formula & symmetry & case & theory & result \\
\hline
CdGaON & No. 29 & - & r²SCAN & ΔH_f -0.93 eV/atom \\
Hg2CdSeS2 & Cmc21 & (100) surface & HSE06, as a correction to r2SCAN+rVV10 & IP (HSE06) 5.50 eV; HSE06 electron affinity of the most stable surface 4.67 eV \\
FeAl2O4 (iron aluminum oxide) & No. 141 & - & r2SCANh & calculated VBM–CBM gap 2.47 eV \\
Ag2CdSiSe2S2 & C2 & Ga on Si's site & the study of a defect (r2SCAN, against HSE06's band edges) & ΔE_f of the defect at midgap under optimal growth conditions for its formation 0.16 eV \\
ZnSn2O5 (zinc tin oxide) & No. 63 & - & r²SCAN & volume 13.1 A^3/atom \\
InAl2As3 (indium aluminum arsenide) & No. 9 & - & r²SCAN & density 4.44 g/cc; formation energy with respect to competing phases 4 meV/atom; cohesive energy of the solid 3.58 eV/atom \\
MgPt5P (magnesium platinum phosphide) & No. 123 & (113)-oriented surface & r²SCAN & γ_surf 1.66 J/m^2 \\
Pd7SnP2 (palladium tin phosphide) & No. 139 & - & r²SCAN & volume 15.6 A^3/atom \\
ZrFe2Si2 & I4/mmm & (103) surface, no spin & r²SCAN & γ_surf 2.13 J/m^2 \\
LiSc4O5 (lithium scandium oxide) & No. 87 & - & r2SCAN+rVV10 & magnetic moment 0.00 Bohr magnetons per atom \\
CuBS2 & I-42d & - & r²SCAN & relative area of the {001} form in the equilibrium morphology 0.0 % \\
Ho6NpO12 (holmium neptunium oxide) & No. 148 & - & r²SCAN & elastic shear modulus 66 GPa; Young's modulus (Y) 173 GPa \\